Relaxed structures from a DFT study of these cases:
- bulk polar (Pca21) ZrO2; stress-free
- bulk tetragonal WSi2; stress-free
- a shorted capacitor of polar (Pca21) ZrO2 (001) between Si-ended WSi2(001) electrodes; 8 cation planes thick, tetragonal WSi2 strained to fit the film, abrupt single-domain model

They can include metastable forms, forms that only their symmetry keeps from distorting, and reference structures, such as a clean host or a free molecule. Many lattices were held, and may come from another functional. Learned potentials proposed many of the starting structures, and made any amorphous part.

A periodic stack of film and electrode (64 O, 30 Si, 15 W and 32 Zr atoms), relaxed in r2SCAN+rVV10 with its third lattice vector free:
141
Lattice="5.2694 5.0591 0 -5.2694 5.0591 0 -0.0945 -0.6022 32.9211" pbc="T T T"
Zr 5.115 4.941 0.046
O 0.77 1.602 0.62
O -1.872 5.985 0.669
O 0.758 6.644 0.736
O 3.455 6.063 0.813
O 1.419 4.016 1.031
O -1.202 8.624 1.223
O -1.251 3.633 1.271
O -3.875 4.003 1.26
Zr 0.13 2.556 2.463
Zr 2.786 4.967 2.491
Zr 0.175 7.643 2.539
Zr -2.474 4.927 2.555
O -0.693 0.879 3.231
O -0.717 5.952 3.226
O -3.341 6.665 3.169
O 1.93 6.64 3.253
O 1.191 3.955 3.686
O -1.419 3.556 3.791
O -4.042 3.959 3.795
O -1.426 8.651 3.76
Zr 2.465 2.572 5.025
Zr -0.161 4.935 5.048
Zr -2.801 2.584 5.086
Zr 5.095 4.937 5.071
O 0.693 1.594 5.735
O -1.955 5.919 5.718
O 0.684 6.651 5.75
O 3.331 5.93 5.755
O -1.225 3.569 6.325
O -3.87 3.959 6.329
O 1.411 3.959 6.278
O -1.235 8.61 6.311
Zr 0.17 2.574 7.59
Zr -2.472 4.938 7.6
Zr 2.797 4.935 7.589
Zr 0.16 7.645 7.608
O -0.688 0.862 8.265
O -0.69 5.917 8.267
O -3.311 6.664 8.264
O 1.949 6.663 8.263
O 1.238 3.961 8.842
O -1.403 3.559 8.864
O -4.042 3.971 8.865
O -1.403 8.625 8.857
Zr -2.807 2.577 10.134
Zr 2.472 2.595 10.138
Zr -0.153 4.922 10.122
Zr 5.088 4.955 10.144
O 0.682 1.635 10.747
O -1.928 5.92 10.825
O 3.296 5.916 10.789
O 0.644 6.683 10.751
O -1.223 3.555 11.406
O -3.876 3.971 11.404
O 1.407 3.981 11.412
O -1.266 8.627 11.393
Zr -2.436 4.916 12.645
Zr 0.118 7.626 12.615
Zr 0.197 2.548 12.655
Zr 2.825 4.931 12.738
O -0.602 0.767 13.17
O -3.239 6.676 13.21
O 1.925 6.72 13.21
O -0.631 5.889 13.431
O -1.371 3.504 13.938
O -1.35 8.531 13.948
O -4.039 3.947 13.958
O 1.257 3.937 13.973
Zr -2.88 2.572 15.061
Zr 2.464 2.456 15.155
Zr -0.221 4.793 15.268
Zr 5.043 4.884 15.25
O 3.149 5.718 15.281
O 0.654 1.595 15.557
O -1.948 5.759 15.822
O 0.958 6.393 16.253
O -1.369 3.293 16.461
O 3.808 3.426 16.518
O -4.046 3.793 16.517
O 1.271 3.776 16.553
Zr 2.534 5.218 17.304
O -0.727 0.569 17.449
Zr 0.133 2.325 17.661
Zr -0.125 7.564 17.743
Zr -2.527 4.498 17.791
O -0.544 5.417 18.108
O -3.283 6.424 18.153
Si 2.836 4.203 19.722
Si -1.551 2.59 19.778
Si -0.26 5.377 19.792
Si -3.13 6.68 19.829
Si 1.025 8.646 19.861
W -0.928 7.476 20.898
W 0.611 3.425 20.98
W 1.943 6.404 21.125
W -0.19 0.456 21.238
W -2.322 4.561 21.165
O 2.497 2.88 21.909
Si -1.326 2.434 22.397
Si -0.208 5.485 22.409
Si 0.887 8.552 22.409
Si 3.036 4.544 22.45
Si -3.473 6.406 22.534
Si 1.888 6.483 23.729
Si -0.216 0.406 23.755
Si 0.724 3.48 23.79
Si -2.278 4.479 23.754
Si -1.096 7.485 23.815
W 1.902 1.452 25.021
W -1.272 2.43 25.037
W 2.956 4.447 25.006
W 0.886 8.526 25.037
W -0.19 5.474 25.053
Si -0.193 0.42 26.334
Si 0.857 3.454 26.343
Si -2.304 4.481 26.328
Si 1.917 6.473 26.34
Si -1.272 7.498 26.352
Si -1.293 2.44 27.606
Si 0.843 8.46 27.593
Si 1.911 1.438 27.674
Si 2.973 4.471 27.674
Si -0.17 5.499 27.67
W -2.321 4.47 28.824
W -0.252 0.407 28.925
W 0.917 3.475 28.906
W 1.915 6.499 28.912
W -1.243 7.488 28.867
Si -1.093 2.526 30.114
Si 0.903 8.578 30.06
Si -0.346 5.369 30.245
Si 1.758 1.337 30.279
Si 2.882 4.468 30.37
O 2.272 5.852 31.173
O -1.269 2.798 31.749
O 3.418 3.545 31.704
O 1.03 8.344 31.701
Zr 2.426 1.985 32.885
Zr -0.3 4.414 32.914
Zr 2.394 7.05 32.887
